First-principles data

Calculations on an O atom (neighbours Zn at 1.84 Å (which has 4 O), In at 2.09 Å (5 O), In at 2.14 Å (5 O); 2.79 Å from the defect) at an O vacancy (charge +2; the missing O was bonded to 1 Ga and 3 Zn; nearest metals Zn at 1.8 Å, Ga at 2.0 Å, Zn at 2.8 Å, Zn at 2.8 Å and In at 3.5 Å) in InGaZnO4 in a low-density amorphous state at 5.24 g/cm³ with DFT (r2SCAN) (remark: such values missed their lab check; a learned potential made the glass; includes a lasting rearrangement of the glass) yield a ¹⁷O C_Q of -2.69 MHz and an electric-field-gradient (EFG) asymmetry η of 0.57.
Calculations on an O atom (bonded to 2 In and 2 Ga; 2.47 Å from the defect) at interstitial H (charge -1; as H on metal; nearest metals Ga at 1.6 Å, Ga at 2.0 Å, Ga at 2.4 Å, In at 3.1 Å and Ga at 3.2 Å) in a-In-Ga-O (cation ratio In:Ga = 1:5) with LAK on r²SCAN geometries (remark: such values missed their lab check; a learned potential made the glass; usually not the lowest form at this charge) yield a ¹⁷O C_Q of -2.67 MHz.
With DFT (r2SCAN), we obtain for an O atom (bonded to 3 In and 1 Ga; 3.07 Å from the defect) at interstitial H (charge +1; as a hydroxyl; nearest metals Zn at 2.4 Å, Ga at 2.5 Å, In at 2.7 Å, Zn at 2.8 Å and Ga at 3.1 Å) in non-crystalline In–Ga–Zn oxide with [In]:[Ga]:[Zn] = 2:1:1 (remark: such values missed their lab check; a learned potential made the glass) a ¹⁷O C_Q of 3.32 MHz and an electric-field-gradient (EFG) asymmetry η of 0.24.
Calculations on an O atom (bonded to 2 In and 1 Ga; 2.89 Å from the defect) at an O vacancy (charge +2; the missing O was bonded to 3 In; nearest metals In at 2.3 Å, In at 2.4 Å, In at 2.7 Å, Ga at 3.0 Å and Zn at 3.1 Å) in amorphous In-Ga-Zn oxide (In:Ga:Zn = 4:2:3) with DFT (r2SCAN) (remark: such values missed their lab check; a learned potential made the glass; includes a lasting rearrangement of the glass) yield a ¹⁷O C_Q of 6.35 MHz and an electric-field-gradient (EFG) asymmetry η of 0.46.
Calculations on an O atom (bonded to 2 Ga and 2 Zn; 2.86 Å from the defect) at an O vacancy holding two H (charge 0; as two H on metals; the missing O was bonded to 3 In and 1 Ga; nearest metals Ga at 1.9 Å, In at 2.3 Å, In at 2.6 Å, In at 2.6 Å and Ga at 3.3 Å) in non-crystalline In–Ga–Zn oxide with [In]:[Ga]:[Zn] = 2:1:2 with HSE06 on r²SCAN geometries (remark: such values missed their lab check; a learned potential made the glass) yield a ¹⁷O C_Q of 2.46 MHz.
With LAK on r²SCAN geometries, we obtain for an O atom (bonded to 2 In and 1 Zn; to 3 In and 1 Zn without the defect; 2.69 Å from the defect) at an O vacancy (charge +2; the missing O was bonded to 1 In, 1 Ga and 2 Zn; nearest metals Ga at 1.9 Å, In at 2.4 Å, Zn at 2.4 Å, Zn at 2.9 Å and Zn at 3.0 Å) in non-crystalline In–Ga–Zn oxide with [In]:[Ga]:[Zn] = 3:1:2 (remark: such values missed their lab check; a learned potential made the glass; includes a lasting rearrangement of the glass) a ¹⁷O C_Q of -3.64 MHz.
Calculations on an O atom (bonded to 1 In and 2 Ga at 1.85 to 2.12 Å) in non-crystalline In–Ga–Zn oxide with [In]:[Ga]:[Zn] = 2:2:1 (defect-free, quenched sample 8) with LAK on r²SCAN geometries (remark: such values missed their lab check; a learned potential made the glass) yield a ¹⁷O C_Q of 5.91 MHz.
Calculations on an O atom (bonded to 2 Ga and 1 Zn; 2.65 Å from the defect) at an O vacancy (charge +2; the missing O was bonded to 2 Ga and 1 Zn; nearest metals Zn at 1.9 Å, Ga at 2.2 Å, Zn at 2.5 Å, Zn at 2.6 Å and Ga at 2.9 Å) in non-crystalline In–Ga–Zn oxide with [In]:[Ga]:[Zn] = 1:1:2 with LAK on r²SCAN geometries (remark: such values missed their lab check; a learned potential made the glass; includes a lasting rearrangement of the glass) yield a ¹⁷O C_Q of 4.27 MHz.
Calculations on an O atom (bonded to 2 In and 1 Ga; 3.30 Å from the defect) at an O vacancy (charge +2; the missing O was bonded to 3 In and 1 Ga; nearest metals In at 2.1 Å, In at 2.5 Å, In at 2.5 Å, Ga at 2.8 Å and Ga at 3.7 Å) in amorphous In-Ga-Zn oxide (In:Ga:Zn = 3:2:1) with LAK on r²SCAN geometries (remark: such values missed their lab check; a learned potential made the glass) yield a ¹⁷O C_Q of 5.70 MHz.
Calculations on an O atom (bonded to 2 In and 2 Zn; 3.56 Å from the defect) at an O vacancy holding two H (charge +2; as one H on metal and a hydroxyl; the missing O was bonded to 2 In and 1 Zn; nearest metals In at 2.0 Å, In at 2.1 Å, Zn at 2.3 Å, In at 3.2 Å and Zn at 3.3 Å) in non-crystalline In–Ga–Zn oxide with [In]:[Ga]:[Zn] = 5:1:3 with HSE06 on r²SCAN geometries (remark: such values missed their lab check; a learned potential made the glass) yield a ¹⁷O C_Q of -2.44 MHz.
With DFT (r2SCAN), we obtain for an O atom (bonded to 1 Ga and 3 Zn; 2.72 Å from the defect) at an O vacancy (charge 0; the missing O was bonded to 1 Ga and 3 Zn; nearest metals Zn at 1.5 Å, Ga at 1.7 Å, Zn at 2.0 Å, Zn at 3.1 Å and Zn at 3.2 Å) in amorphous Ga-Zn oxide (Ga:Zn = 1:2) (remark: such values missed their lab check; a learned potential made the glass) a ¹⁷O C_Q of -1.56 MHz and an electric-field-gradient (EFG) asymmetry η of 0.44.
Calculations on an O atom (bonded to 1 In, 1 Ga and 1 Zn; 2.75 Å from the defect) at an O vacancy (charge 0; the missing O was bonded to 2 Ga and 1 Zn; nearest metals Ga at 1.4 Å, Ga at 1.6 Å, Zn at 1.7 Å, Ga at 3.1 Å and Ga at 3.5 Å) in non-crystalline In–Ga–Zn oxide with [In]:[Ga]:[Zn] = 1:1:4 with LAK on r²SCAN geometries (remark: such values missed their lab check; a learned potential made the glass) yield a ¹⁷O C_Q of 4.47 MHz.
Calculations on an O atom (neighbours Zn at 1.98 Å (which has 4 O), In at 2.07 Å (4 O), Zn at 2.09 Å (4 O), Zn at 2.13 Å (4 O); 2.54 Å from the defect) at an O vacancy (charge +2; the missing O was bonded to 2 In and 2 Zn; nearest metals In at 2.5 Å, Zn at 2.6 Å, Zn at 2.6 Å, Zn at 2.6 Å and In at 2.7 Å) in non-crystalline In–Ga–Zn oxide with [In]:[Ga]:[Zn] = 5:1:6 with LAK on r²SCAN geometries (remark: such values missed their lab check; a learned potential made the glass) yield a ¹⁷O C_Q of -3.36 MHz and an electric-field-gradient (EFG) asymmetry η of 0.65.
Calculations on an O atom (bonded to 4 In at 2.11 to 2.26 Å) in amorphous In-Ga-Zn oxide (In:Ga:Zn = 10:1:1) (defect-free, quenched sample 2) with LAK on r²SCAN geometries (remark: such values missed their lab check; a learned potential made the glass) yield a ¹⁷O C_Q of -2.60 MHz.
Calculations on an O atom (bonded to 1 Ga and 3 Zn; 2.79 Å from the defect) at interstitial H (charge -1; as H on metal; nearest metals Ga at 1.6 Å, Ga at 2.4 Å, Zn at 2.4 Å, Ga at 2.8 Å and Zn at 2.9 Å) in non-crystalline In–Ga–Zn oxide with [In]:[Ga]:[Zn] = 1:3:2 with DFT (r2SCAN) (remark: such values missed their lab check; a learned potential made the glass; usually not the lowest form at this charge; includes a lasting rearrangement of the glass) yield a ¹⁷O C_Q of -3.24 MHz and an electric-field-gradient (EFG) asymmetry η of 0.82.
Calculations on an O atom (bonded to 3 In and 1 Zn; 3.94 Å from the defect) at an O vacancy (charge +2; the missing O was bonded to 2 In and 2 Zn; nearest metals Zn at 2.3 Å, In at 2.5 Å, In at 2.7 Å, Zn at 3.1 Å and Zn at 3.2 Å) in a-In-Zn-O (cation ratio In:Zn = 1:1) with LAK on r²SCAN geometries (remark: such values missed their lab check; a learned potential made the glass) yield a ¹⁷O C_Q of 2.94 MHz.
With LAK on r²SCAN geometries, we obtain for an O atom (bonded to 1 Ga and 3 Zn; 3.68 Å from the defect) at an O vacancy (charge +2; the missing O was bonded to 1 Ga and 3 Zn; nearest metals Ga at 2.1 Å, Zn at 2.2 Å, Zn at 2.2 Å, Zn at 2.2 Å and Ga at 3.0 Å) in amorphous Ga-Zn oxide (Ga:Zn = 1:1) (remark: such values missed their lab check; a learned potential made the glass; includes a lasting rearrangement of the glass) a ¹⁷O C_Q of 1.64 MHz.
Calculations on an O atom (bonded to 3 Ga; 2.43 Å from the defect) at an O vacancy holding one H (charge +1; as H on metal; the missing O was bonded to 4 Ga; nearest metals Ga at 1.8 Å, Ga at 2.1 Å, Ga at 2.2 Å, Ga at 2.3 Å and Ga at 3.4 Å) in non-crystalline Ga2O3 with LAK on r²SCAN geometries (remark: such values missed their lab check; a learned potential made the glass; the sign means little, as η is near 1) yield a ¹⁷O C_Q of -4.61 MHz.
With LAK on r²SCAN geometries, we obtain for an O atom (bonded to 1 Ga and 2 Zn at 1.78 to 1.91 Å) in a-Ga-Zn-O (cation ratio Ga:Zn = 1:5) (defect-free, quenched sample 1) (remark: such values missed their lab check; a learned potential made the glass) a ¹⁷O C_Q of 4.05 MHz.
Calculations on an O atom (bonded to 2 In and 2 Zn; 3.80 Å from the defect) at interstitial H (charge -1; as a hydroxyl; nearest metals Ga at 2.5 Å, Ga at 2.6 Å, Ga at 2.6 Å, Ga at 2.6 Å and In at 2.6 Å) in non-crystalline In–Ga–Zn oxide with [In]:[Ga]:[Zn] = 1:2:1 with DFT (r2SCAN) (remark: such values missed their lab check; a learned potential made the glass; metals trap two of the electrons, and in HSE06 such forms are almost never as stable as charge +1) yield a ¹⁷O C_Q of -1.44 MHz and an electric-field-gradient (EFG) asymmetry η of 0.71.
With DFT (r2SCAN), we obtain for an O atom (bonded to 2 In and 1 Ga; 2.87 Å from the defect) at interstitial H (charge -1; as H on metal; nearest metals Ga at 1.8 Å, In at 2.0 Å, In at 2.7 Å, In at 3.1 Å and In at 3.4 Å) in a-In-Ga-O (cation ratio In:Ga = 1:1) (remark: such values missed their lab check; a learned potential made the glass; usually not the lowest form at this charge; includes a lasting rearrangement of the glass; the sign means little, as η is near 1) a ¹⁷O C_Q of -3.36 MHz and an electric-field-gradient (EFG) asymmetry η of 0.93.
With r²SCAN with semicore states, we obtain for an O atom (bonded to 1 Ga and 3 Zn at 1.83 to 2.25 Å) in non-crystalline In–Ga–Zn oxide with [In]:[Ga]:[Zn] = 1:3:6 (defect-free, quenched sample 1) (remark: such values missed their lab check; a learned potential made the glass) a ¹⁷O C_Q of 2.65 MHz.
With DFT (r2SCAN), we obtain for an O atom (bonded to 2 In and 2 Zn; 3.24 Å from the defect) at interstitial H (charge -1; as a hydroxyl; nearest metals Zn at 2.4 Å, In at 2.4 Å, In at 2.8 Å, Zn at 3.0 Å and In at 3.0 Å) in amorphous In-Zn oxide (In:Zn = 1:2) (remark: such values missed their lab check; a learned potential made the glass; it may ionize in a larger cell; metals trap two of the electrons, and in HSE06 such forms are almost never as stable as charge +1) a ¹⁷O C_Q of 2.05 MHz and an electric-field-gradient (EFG) asymmetry η of 0.77.